Calculated properties

Within r2SCAN+rVV10, C30H10Eu4O26 (P-1) is found to have a number of 5d electrons per europium atom in filled states of 1.1, a centre of gravity of the occupied Eu 5d states with respect to the top of the valence band of -4.28 eV, a number of 4f electrons per europium atom in filled states of 6.2, a centre of gravity of the occupied Eu 4f states with respect to the top of the valence band of -1.14 eV, a number of 1s electrons per hydrogen atom in filled states of 0.6 and a centre of gravity of the occupied H 1s states with respect to the top of the valence band of -5.86 eV.